DFT results

At the HSE06+D3(BJ) level, N$_2$S$_3$O in Cc, no. 9 (remark: without LO-TO splitting) shows a highest phonon wavenumber at q = 0 (without LO–TO splitting) of 1137 cm⁻¹.
According to r2SCAN meta-GGA, YCo4Ga in F-43m (remark: without LO-TO splitting) has a highest phonon wavenumber at q = 0 (without LO–TO splitting) of 287 cm⁻¹.